Computed values

r2SCAN run on diamond cubic elemental silicon, pair made of a substitutional Sb atom and a substitutional S atom, q = 0, C3v finished: average S–Si bond length (3 bonds of the defect S, 64-site supercell) = 2.318 Å, total magnetic moment (spin contribution) = 1 μ_B